Q: What does r²SCAN give for LiGaSi2O6 in No. 21?
A: The energy of formation is -2.7 eV per atom.

Q: What does DFT-LDA give for B3As2Sb in No. 44 (ε_[010] = +1.5%, uniaxial)?
A: The volume is 15 Å³ per atom.